Crystal & Space group & System & Functional & Result \\
\hline
Hf6N5 & C2/m & (021) surface & the study of adsorption in HSE06+D4 (starting from r2SCAN's structures) & adsorption energy of H by HSE06+D4 -1.44 eV \\
Mg2Au & Pnma & (210) surface & the study of adsorption in HSE06+D4 (starting from r2SCAN's structures) & adsorption energy of H by HSE06+D4 -0.35 eV; adsorption energy of CO by HSE06+D4 -0.40 eV; adsorption energy of H less that of CO by HSE06+D4 0.05 eV \\
BeZnO$_{2}$(110) & I$\bar{4}$2d & - & the study of adsorption in HSE06+D4 (starting from r2SCAN's structures) & adsorption energy of H by HSE06+D4 0.807 eV \\
AlB2-type NbB$_{2}$(10$\bar{1}$1) & P6/mmm & - & the study of adsorption in HSE06+D4 (starting from r2SCAN's structures) & adsorption energy of H by HSE06+D4 -0.36 eV \\